First-principles data

Q: What does r2SCAN+U give for Fe<sub>3</sub>O<sub>2</sub>F<sub>4</sub> (P1, triclinic)?
A: The nearest neighbours (Fe–O) is 1.85 Å and the nearest neighbours (Fe–F) is 1.98 Å.

Q: What does r2SCAN give for Ag<sub>6</sub>InF<sub>12</sub> (R-3, rhombohedral)?
A: The energy of formation is -1.59 eV per atom.

Task: estimate the r2SCAN result for C3H4N4O (P21/c).
Answer: r2SCAN gap without the coupling 4.22 eV

Q: What does r2SCAN+rVV10 shifted to the HSE06 gap give for C8H12Br2O (P-1)?
A: The onset of direct absorption at 1 per μm is 5.92 eV, the calculated onset above band gap is 0.05 eV, the onset of direct absorption at 10 per μm is 6.11 eV, the direct absorption at 589 nm is 0.00 per μm and the efficiency of an ideal solar cell 0.5 μm thick by direct absorption is 0.0 %.

Q: What does r2SCAN give for Ti<sub>4</sub>WBi<sub>2</sub> (I4/mcm, tetragonal)?
A: The mean spins with what they induce (Ti) is 0.18 μB.

Task: estimate the r2SCAN result for rutile-type zirconia (P4<sub>2</sub>/mnm, tetragonal).
Answer: energy of formation -3.68 eV per atom
Experimentally, ZrO2 (phase not stated) has a formation enthalpy of -1101.3 kJ/mol, or -3.8047 eV/atom (298 K).

Q: What does HSE06 give for CsMgPuF6 (Imma)?
A: The calculated band gap is 3.98 eV.

Q: What does r2SCAN give for Ba<sub>5</sub>In<sub>5</sub>Si (P-6m2, hexagonal)?
A: The states at the Fermi level per eV per atom of its element (Ba 5d) is 0.33, the states at the Fermi level per eV per atom of its element (In 5s) is 0.021, the states at the Fermi level per eV per atom of its element (In 5p) is 0.33 and the states at the Fermi level per eV per atom of its element (Si 3p) is 0.57.